Simulation summary

orthorhombic germanium monosulfide (space group Pnma, No. 62) by r2SCAN+rVV10 -> cell volume per atom 21 Å3/atom
triclinic LiIn14RuO24 (space group P-1, No. 2) by r2SCAN meta-GGA -> cell volume per atom 13 Å3/atom